Task: estimate the DFT (r2SCAN) result for S at the bcc Mo Σ13 (431)[-111] symmetric tilt boundary (solute concentration at the boundary of 1 atom/1.01 nm²) (remark: not checked against measurements).
Answer: free surface segregation energy E_seg (bulk Mo substitutional reference, most stable site on either fracture surface, exothermic negative) -4.70 eV